We ran HSE06 hybrid DFT on Li2ZnSiS2Te2 [C2] and found that its lowest ω_opt(Γ) (< 0 if imaginary) is 72.07 cm⁻¹.

We ran DFT-LDA on Pb7C3 [Imm2] and found that its mean density of states in a window of roughly ±0.2 eV centred on E_F is 0.386 states/eV per atom.

We ran HISS on Pt7Mg [Fm-3m] and found that its average volume per atom is 15 Å³/atom.

We ran GGA-PBEsol on YHf2Al6 [P6/mmm] and found that its single-crystal elastic constant C33 is 160.4 GPa, its single-crystal elastic constant C44 is 87.62 GPa, its VRH Poisson's ratio is 0.216, its aggregate compressional wave velocity V_P is 5.714 km s⁻¹, its v_t (polycrystal) is 3.437 km s⁻¹ and its elastic Debye temperature θ_D is 430.5 K.

We ran HSE06 hybrid DFT on Cu3AsO2Se2 [C2] (remark: doubtful: it includes the strain energy of another functional's geometry) and found that its formation enthalpy is -0.4 eV atom⁻¹.

When Zr4RuRh [P4/mmm] is calculated with PBEsol+DMFT, the largest lasting magnetic moment of any d shell in the paramagnetic regime is 0.067 μB, the maximum instantaneous local moment of a d shell is 1.475 μB and the ratio of the quasiparticle effective mass to the band mass is 1.042.

When CsLiSe [P-6m2] is calculated with TASK, the calculated E_g is 4.4 eV.

We ran HSEsol on V4Mo3W [Fmmm] and found that its average volume per atom is 14 Å³/atom.